First-principles data

compound; symmetry; method; remark; E_mix (ref. Sc5AlN6 and In5AlN6, both P2/m) [meV atom⁻¹]
AlIn2N6Sc3; P2/m, No. 10; DFT (LDA); doubtful: it includes the strain energy of another functional's geometry; 39.52